DFT results

(100) InCuPt2 surface (space group I4/mmm), film thickness 4.0 Å | DFT (r2SCAN) | surface energy: 1.6 J m⁻²
(101) GaCaBa surface (space group P4/nmm), film thickness 12.9 Å | DFT (PBEsol) | surface energy: 0.5 J m⁻²
Zr2C (space group R-3m), (10-11) surface, 11.3 Å film | DFT (LDA) (remark: doubtful: it includes the strain energy of another functional's geometry) | surface energy: 2.5 J m⁻²
(001) In6Rh5 surface (space group Immm), film thickness 20.3 Å | DFT (PBEsol) | surface energy: 1.2 J m⁻²